Computed values

Within HSE06, Mo₂V (110) (Cmcm) (12.0 Å thick layer) is found to have a calculated band gap of 0.0 eV.
A (100) film of HfNbPd (about 8 Å thick (on the ordered crystal's own axes)) was studied in PBEsol, where its calculated band gap equals 0.0 eV.
Within PBEsol, Zn₃Cd₂S₄Se (100) (I-4m2) (7.9 Å thick layer) is found to have a calculated band gap of 1.8 eV.
Within GW (G0W0 from r²SCAN), Cd₂Si₂AsP₃ (C2) is found to have a calculated band gap of 1.9 eV.
Bi₄Au₄O₄Se₃S (Imm2) was studied in HSE06, where its calculated band gap equals 0.4 eV.
AlGdF₆ (Fm-3m) was studied in HSE06, where its calculated band gap equals 9.4 eV.
Cu₂IrMg₄ (0001) (R-3m) (7.0 Å thick layer) was studied in HSE06, where its calculated band gap equals 0.0 eV.
VTiAs (100) (P4/nmm) (8.9 Å thick layer) was studied in HSE06, where its calculated band gap equals 0.0 eV.
PtNbSi (Pnma) was studied in M06-SX, where its calculated band gap equals 0.0 eV.
The (101) surface of Ta5Fe (P4/mmm) (9.1 Å film) was studied in r2SCAN, where its calculated band gap equals 0.0 eV.
Within TPSS, ZrAg₂Sr₂S₅ (C2/m) is found to have a calculated band gap of 0.4 eV.
Within r²SCAN+rVV10, CrInScF₆ (C2) is found to have a calculated band gap of 1.9 eV.
Within HISS, a (100) film of Y2GaSi2 (about 8 Å thick (on the ordered crystal's own axes)) is found to have a calculated band gap of 0.0 eV.
The (10-10) surface of Sc4AgZn2Al (R-3m) (4.1 Å film) was studied in PBEsol, where its calculated band gap equals 0.0 eV.
Within PBEsol, a (110)-oriented film of Sn₂Ca₂AsP (about 12 Å thick, with strontium in place of the outermost calcium) is found to have a calculated band gap of 0.0 eV.
Within PBEsol, cadmium germanium diphosphide chalcopyrite is found to have a calculated band gap of 0.8 eV. Measurements on CdGeP2 (I-42d) find a band gap of 1.72 eV (chalcopyrite, 300 K, direct, undoped).
Within r²SCAN+D3(BJ)+SOC, Pd₄ZrHf₃Ge₄ (Pm) is found to have a calculated band gap of 0.0 eV.
Hf4InSn (P4/mcc) was studied in HSE06, where its calculated band gap equals 0.0 eV.
The (001) facet of plutonium dodecaboride (PuB₁₂) (Fm-3m) (11.1 Å thick layer) was studied in HSE06, where its calculated band gap equals 0.0 eV.
The (10-10) surface of MgScCu2 (P63/mmc) (7.6 Å film) was studied in HSE06, where its calculated band gap equals 0.0 eV.
AgCaF₃ (11-20) (R3c) (8.9 Å thick layer) was studied in HSE06, where its calculated band gap equals 4.2 eV.
Within r²SCAN+rVV10, In₄Ni₃ (110) (C2/m) (11.6 Å thick layer) is found to have a calculated band gap of 0.0 eV.
NiCuZnAl (P4mm) was studied in HSE06, where its calculated band gap equals 0.0 eV.
SnTi₂O₆ (P-31m) was studied in HISS+SOC, where its calculated band gap equals 4.3 eV.